Task: estimate the DFT-r2SCAN result for monoclinic P21/c HfO$_{2}$ with 6.25% cation-site In doping and 1.56% of O sites vacant for charge compensation (lattice-matched to the polar phase's (111) plane under +2% biaxial strain, own minimum-energy orientation, cation disorder from a single Hf$_{30}$In$_{2}$O$_{63}$ SQS) (remark: not checked against measurements).
Answer: shortest pseudocubic lattice parameter 4.959 angstrom, pseudocubic lattice parameter b$_{pc}$, with a$_{pc}$ ≤ b$_{pc}$ ≤ c$_{pc}$ 5.132 angstrom and longest pseudocubic axis 5.308 angstrom

Task: estimate the DFT-r2SCAN result for mode I cleavage on (111) in molybdenum (Mo) (space group Im-3m) (split where the atomic layer spacing is 0.91 Å) (remark: not checked against measurements).
Answer: relaxed W$_{sep}$ (1×1 cell, total for the two surfaces) 6.43 J/m², unrelaxed work of separation (both surfaces combined) 7.25 J/m², ideal cleavage strength (rigid separation) 42.6 GPa, opening displacement at peak traction 0.67 angstrom and rigid decohesion energy per bond crossing the cleavage plane 0.65 eV

Q: What does DFT-PBEsol give for Ga-substituted wurtzite AlN (50% cation-site substitution) (fully relaxed, single Al$_{24}$Ga$_{24}$N$_{48}$ SQS) (remark: the same calculation in r2SCAN+rVV10 missed its lab check)?
A: The kt² is 3.3 %.

Task: estimate the DD-RSH-CAM result for a S atom occupying an O lattice site (S$_\text{O}$) in monoclinic gallium sesquioxide (4i site, CN = 3 (Ga), mean d = 1.91 Å).
Answer: nearest-neighbor S-O distance (charge state +6) 1.52 angstrom, Δr(S) from the lattice site, q = +6 1.74 angstrom, nearest-neighbor S-O distance (charge state +2) 1.66 angstrom, Δr(S) from the lattice site, q = +2 0.75 angstrom, nearest-neighbor S-Ga distance (charge state 0) 2.19 angstrom and Δr(S) from the lattice site, q = 0 0.48 angstrom

Task: estimate the HSE06 ΔSCF result for a Si atom (bonded to 4 O at 1.63 to 1.65 Å; 0.2 Å into the amorphous HfO2 from the interface) in a stack of HfO$_{2}$ on SiO$_{2}$ (both amorphous) (remark: atoms' shifts narrowly missed their lab check; one small model of the interface; the frozen core made Si's shifts 12% too large in test molecules; includes this model's interface dipole).
Answer: Si 2p binding energy shift relative to the average inside the amorphous SiO$_{2}$ -0.24 eV

Task: estimate the ωB97M-V//ωB97X-D3(BJ) result for gaseous TaMe2⁺ (cation of: dimethyltantalum).
Answer: multiplicity of the electronic ground state 3

Task: estimate the rev-vdW-DF2 result for cyclo[CH$_{2}$CH$_{2}$CH$_{2}$CH$_{2}$CH$_{2}$](ads) → cyclo[CH$_{2}$CH$_{2}$CH$_{2}$CH$_{2}$CH](ads) + H(ads) over Si-terminated TaSi$_{2}$ (10-12) (remark: this method missed its lab check; the barrier may be too low, as DFT didn't follow the whole path).
Answer: forward activation barrier from the adsorbed reactant 1.22 eV and apparent activation energy relative to the gas-phase reactant 0.78 eV

Task: estimate the DFT-r2SCAN result for an O atom (bonded to 2 Ga and 1 Zn; 2.64 Å from the defect) at an O vacancy holding one H (charge +1; as H on metal; the missing O was bonded to 2 In and 2 Ga; nearest metals Ga at 1.8 Å, Ga at 2.0 Å, In at 2.3 Å, In at 2.4 Å and Ga at 3.4 Å) in amorphous indium gallium zinc oxide with an atomic ratio of In:Ga:Zn = 4:1:1 (remark: such values missed their lab check; a learned potential made the glass).
Answer: ¹⁷O quadrupole coupling constant (C_Q) 4.03 MHz and quadrupolar asymmetry 0.67